First-principles data

Formula & Space group & System & Method & Remark & Result \\
\hline
beta-Si3N4 & P63/m & Bi on Si's site, net spin 0 μB at charge +1 and 1 μB at charge 0 & hybrid DFT (HSE06) & one charge is never the lowest (negative U) & generalized coordinate change ΔQ, charge states +1/0 1.28 amu^½ Å; largest atom displacement on changing charge state, +1/0 0.13 angstrom \\
4H-carborundum & - & Nb$_\text{Si}$, at a cubic (k) Si lattice site, total spin moment 0 μB in the +1 charge state and 1 μB in the 0 charge state & hybrid DFT (HSE06) & - & generalized coordinate change ΔQ, charge states +1/0 1.11 amu^½ Å; largest atom displacement on changing charge state, +1/0 0.09 angstrom \\
α-aluminium oxide & R$\bar{3}$c, no. 167 & Rh$_\text{i}$, total magnetization (μB): 2 for q = +1, 1 for q = 0 & hybrid DFT (HSE06) & - & generalized coordinate change ΔQ, charge states +1/0 5.64 amu^½ Å; largest atom displacement on changing charge state, +1/0 0.47 angstrom \\
monoclinic HfO2 & P21/c & interstitial H next to interstitial H, net spin 0 μB at charge +2 and 1 μB at charge +1 & DD-r2SCAN & one charge is never the lowest (negative U); the pair isn't bound at some charges & generalized coordinate change ΔQ, charge states +2/+1 2.41 amu^½ Å; largest atom displacement on changing charge state, +2/+1 0.20 angstrom \\
alpha-quartz silicon dioxide & P3$_2$21, no. 154 & O$_\text{i}$, total magnetization (μB): 0 for q = 0, 1 for q = -1 & HISS & - & generalized coordinate change ΔQ, charge states 0/-1 5.86 amu^½ Å; largest atom displacement on changing charge state, 0/-1 0.62 angstrom \\
indium gallium zinc oxide & P2/m, no. 10 & P$_\text{O}$, cation-ordered structure, O site coordinated by 3 In + 1 Zn (mean distance 2.12 Å), total magnetic moment 1 μB for q = +6 and 0 μB for q = +5 & HISS & it has rearranged away from the named sites; one charge is never the lowest (negative U); an unsure charge correction & generalized coordinate change ΔQ, charge states +6/+5 4.14 amu^½ Å; largest atom displacement on changing charge state, +6/+5 0.32 angstrom \\
hexagonal gallium(III) nitride & - & W$_\text{i}$, total magnetization (μB): 1 for q = +5, 0 for q = +4 & DFT (r2SCAN) & an unsure charge correction; one charge would lose its carrier to a band & generalized coordinate change ΔQ, charge states +5/+4 1.81 amu^½ Å; largest atom displacement on changing charge state, +5/+4 0.11 angstrom \\
diamond cubic elemental silicon & Fd$\bar{3}$m, no. 227 & Nb$_\text{i}$, total magnetization (μB): 1 for q = 0, 0 for q = -1 & DD-r2SCAN & - & generalized coordinate change ΔQ, charge states 0/-1 0.95 amu^½ Å; largest atom displacement on changing charge state, 0/-1 0.06 angstrom \\